First-principles data

When a Zn atom (bonded to 5 O; 3.94 Å from the defect) at an O vacancy with one H 3.7 Å away (charge -1; as H on metal; the missing O was bonded to 1 In, 1 Ga and 2 Zn; the metals nearest to the vacant site are Zn at 1.6 Å, In at 2.0 Å, In at 2.2 Å, Zn at 2.3 Å and Ga at 3.0 Å) in amorphous In-Ga-Zn-O (In:Ga:Zn = 4:2:3) is calculated with LAK on r2SCAN geometries (remark: such values missed their lab check; a learned potential made the glass; it may ionize in a larger cell; metals trap two of the electrons, and in HSE06 such forms are almost never as stable as charge +1), the ⁶⁷Zn quadrupole coupling constant (C_Q) is 13.9 MHz.
We ran r2SCAN molecular dynamics on a recoiling Hf atom in HfO2 (monoclinic baddeleyite structure, axes a < b < c, β = 99°, bonded to 7 O, 192-atom cell at 0 K, kicked about 3° off [010], 38° from pointing at a bonded neighbour, on a line that passes 1.3 Å from the O atom 1.6 Å ahead, one trajectory after a recoil of 42.8 eV) and found that its PE at 9.58 fs, referenced to the perfect lattice is 4.84 eV, its PE at 12.96 fs, referenced to the perfect lattice is 6.93 eV, its PE at 18.29 fs, referenced to the perfect lattice is 10.35 eV, its PE at 28.03 fs, referenced to the perfect lattice is 12.21 eV, its PE at 40.68 fs, referenced to the perfect lattice is 13.01 eV and its PE at 62.06 fs, referenced to the perfect lattice is 24.14 eV.
We ran PBEsol on HSE06 geometries on the vacancy-Hf pair (V_{O}–Hf_{La}) in hexagonal La2O3 [P-3m1, No. 164] (charge -2, spin 3/2, on the O site with 4 La at a mean 2.39 Å, about C3v symmetry, nucleus: Hf with 3 O at 2.02 Å, part of the defect, 3.41 Å from the atom with the most spin) (remark: hardly checked against measurements for such a metal; the ground state is unsure; the isotropic part lacks core polarization) and found that its isotropic hyperfine coupling constant of ¹⁷⁷Hf is -47.4 MHz and its axial part (A∥ − A_iso)/2 of the ¹⁷⁷Hf hyperfine tensor is 0.61 MHz.
We ran r²SCAN on a Sb-for-Mg substitution (Sb_{Mg}) in periclase (MgO) (q = -1) and found that its distance between Sb and its 3 nearest O neighbours is 2.21 Å, its Sb–O bond-stretching force constant (3 nearest O neighbours) is 5.7 eV/Å², its interatomic distance r between Sb and its 4th–6th closest O atoms is 2.60 Å and its k_stretch(Sb–O) for the 4th–6th nearest O is 2.1 eV/Å².